Computed values

According to DFT-r2SCAN, Bi2PdNi in P-3m1, No. 164 has an interband ε2 (0.5 eV) of 61, an interband ε2 (0.75 eV) of 63, an interband ε2 (1 eV) of 48, an interband ε2 (1.25 eV) of 32, an interband ε2 (1.5 eV) of 25 and an interband ε2 (2 eV) of 18. In the lab, LuTaO4 (phase not stated) shows a density of 9.75 g/cm³. At the DFT-r2SCAN level, lutetium tantalate (LuTaO4) in I41/a, No. 88 (remark: elastically unstable) shows a density of 9.80 g/cm³. At the DFT-HSE06 level, MnSrSi4O10 in P4/ncc, No. 130 shows a calculated least direct gap of 3.74 eV. At the DFT-r2SCAN level, AlIn2Au4Ba in R-3m, No. 166 shows an interband ε2 (0.5 eV) of 56, an interband ε2 (0.75 eV) of 51, an interband ε2 (1 eV) of 38, an interband ε2 (1.25 eV) of 25, an interband ε2 (1.5 eV) of 31 and an interband ε2 (2 eV) of 22. At the DFT-r2SCAN level, LiSi2B in P42/nmc, No. 137 shows a field gradient Vzz (Li) of -0.077 ×10²¹ V/m², a field gradient's asymmetry (Li) of 0.88, a quadrupole coupling size (Li) of 0.074 MHz, a highest NQR line (Li) of 0.042 MHz, a field gradient Vzz (B) of 0.30 ×10²¹ V/m² and a field gradient's asymmetry (B) of 0.21. According to DFT-HSE06, V2ZrNa3Se6 in C2/m, No. 12 has a calculated least direct gap of 1.31 eV. According to r²SCAN+U+rVV10, Cs2Cu2MnCl6 in C2/m has a nearest neighbours (Cu–Cl) of 2.22 Å, a nearest neighbours (Mn–Cl) of 2.53 Å and a nearest neighbours (Cs–Cu) of 3.50 Å. According to DFT-r2SCAN, Ag4TeO5 in I4/m has an elastic constant (C11) of 116 GPa, an elastic constant (C12) of 58.6 GPa, an elastic constant (C13) of 76.5 GPa, an elastic constant (C33) of 231 GPa, an elastic constant (C44) of 29.0 GPa and an elastic constant (C66) of 31.9 GPa.